Calculated properties

A Ga atom (neighbours O at 1.83, 1.87, 1.87 and 1.88 Å; nearest metal Ga at 2.97 Å; 4.08 Å from the defect) at an O vacancy holding one H (charge 0; as H on metal; the missing O was bonded to 3 Ga; nearest metals Ga at 2.2 Å, Ga at 2.4 Å, Ga at 2.6 Å, Ga at 3.1 Å and Ga at 3.3 Å) in Ga<sub>2</sub>O<sub>3</sub> in the amorphous state was studied in HSE06 on r2SCAN geometries (remark: a learned potential made the glass; this form is never the stable one in HSE06), where its s-like net spin within the atom's PAW radius equals 0.002 electrons, its p-orbital spin population in the atom's PAW sphere equals 0.003 electrons and its n<sub>d</sub>↑ − n<sub>d</sub>↓ in the atom's PAW sphere equals 0.001 electrons.
Within LAK on r2SCAN geometries, a Ga atom (neighbours O at 1.82, 1.83, 1.88 and 1.89 Å; nearest metal Zn at 3.16 Å; 4.67 Å from the defect) at an O vacancy (charge +1; the missing O was bonded to 1 Ga and 2 Zn; nearest metals Ga at 1.8 Å, Zn at 2.0 Å, Zn at 2.2 Å, Zn at 3.0 Å and Ga at 3.6 Å) in low-density a-InGaZnO<sub>4</sub> model with ρ = 5.24 g·cm⁻³ (remark: a learned potential made the glass; this form is never the stable one in HSE06) is found to have a s-like net spin within the atom's PAW radius of 0.004 electrons, a p-orbital spin population in the atom's PAW sphere of 0.005 electrons and a n<sub>d</sub>↑ − n<sub>d</sub>↓ in the atom's PAW sphere of 0.001 electrons.